| crystal | symmetry | case | functional | remark | isotropic ¹³C hyperfine coupling constant [MHz] | axial component b of the carbon-13 hyperfine tensor (A∥ = a + 2b) [MHz] | local spin population from Voronoi analysis [electrons] | integrated s spin density inside the atomic PAW sphere [electrons] | local p-channel spin population (PAW-sphere projection) [electrons] |
|---|---|---|---|---|---|---|---|---|---|
| 4H-SiC | P63mc | P on C's site next to Ti on Si's site, 4H polytype, charge 0, spin 1/2, on the quasi-cubic site of C and the quasi-cubic site of Si, about Cs symmetry, nucleus: C with 3 Si at 1.83 to 1.84 Å and 1 Ti at 2.04 Å, 2.04 Å from the atom with the most spin, mean of 2 alike | HSE06 | not fully relaxed | -7.64 | 2.36 | 0.026 | -0.001 | 0.004 |